| Compound | Space group | Case | Method | Result |
|---|---|---|---|---|
| Sc2AgGa2 | P4/mbm | (100) surface, 6.7 Å film | r2SCAN | electronic DOS in a window of about ±0.2 eV centered on the Fermi energy 0.998 states/eV per atom |
| CoCu4Al5 | C2/m | (100) surface, 15.0 Å film | r2SCAN | electronic DOS in a window of about ±0.2 eV centered on the Fermi energy 0.390 states/eV per atom |
| MnIr5 | - | slab cut parallel to the (010) plane, about 11 Å thick, with Pt for the outermost Ir | HSE06 | electronic DOS in a window of about ±0.2 eV centered on the Fermi energy 0.486 states/eV per atom; electron spin polarization in an energy window around E_F 12.14 %; max. atomic spin moment m_s 4.076 Bohr magnetons |
| trigonal AuSnAs | P3m1 | (11-20) surface, 5.9 Å film | optB88-vdW | electronic DOS in a window of about ±0.2 eV centered on the Fermi energy 0.289 states/eV per atom |